We ran hybrid DFT (HSE06) on Mn substituting for V in Ti3VN4 (Cmmm) (1 in 4) and found that its spin polarisation near the Fermi level is -50.17 %, its net spin moment of the cell is 8.443 μB and its largest spin moment on one atom is 4.140 μB.

We ran DFT (r2SCAN) on Mn3Mo2V (P4/mmm) (remark: doubtful) and found that its spin polarisation near the Fermi level is 34.73 % and its largest spin moment on one atom is 2.809 μB.

When Mn_Cu in Cu2Ti3O (P4_132) (1 out of 8) is calculated with hybrid DFT (HSE06), the spin polarisation near the Fermi level is -8.27 %, the net spin moment of the cell is 1.532 μB and the largest spin moment on one atom is 3.970 μB.

We ran DFT (PBEsol) on NiPt2Mg(100) (I4/mmm) (slab thickness = 7.8 Å) (remark: doubtful) and found that its spin polarisation near the Fermi level is -40.44 %.

We ran DFT (PBEsol) on a (110) film of YMnAu4 (about 8 Å thick, with Ag for the outermost Au) (remark: doubtful) and found that its spin polarisation near the Fermi level is -18.95 %.

We ran DFT (r2SCAN) on Cu4NiPt5(110) (P4/mmm) (slab thickness = 5.8 Å) and found that its spin polarisation near the Fermi level is -31.05 % and its largest spin moment on one atom is 1.214 μB.

We ran DFT (PBEsol) on Ga3CoZr2(10-10) (P6_3/mmc) (slab thickness = 4.5 Å) (remark: doubtful) and found that its spin polarisation near the Fermi level is -2.88 %.

We ran hybrid DFT (HSE06) on Zn2PtCo(110) (Fm-3m) (slab thickness = 6.2 Å) (remark: doubtful) and found that its spin polarisation near the Fermi level is -1.52 %.

We ran DFT (PBEsol) on Au_Ir (next to 9 Ir and 3 Ni) in Ni2Co5Ir3 (P3m1) (16.7% Au-doped) (remark: doubtful) and found that its spin polarisation near the Fermi level is -31.50 % and its net spin moment of the cell is 20.12 μB.

When a two-dimensional crystal of MoZrTi2Te8 (P2/m) (2 layers thick) is calculated with DFT (r2SCAN) (remark: not the ground state; doubtful), the spin polarisation near the Fermi level is 37.28 %.

We ran HSEsol on a two-dimensional crystal of Co2NbTe3 (P2_1/m) (2 layers thick) (remark: doubtful: differences from other cells or methods may come from unequal k-meshes, smearings or other settings) and found that its spin polarisation near the Fermi level is 21.96 %.

We ran HSE12s on CoTa5(100) (C2/m) (slab thickness = 4.8 Å) and found that its spin polarisation near the Fermi level is 13.36 % and its largest spin moment on one atom is 2.021 μB.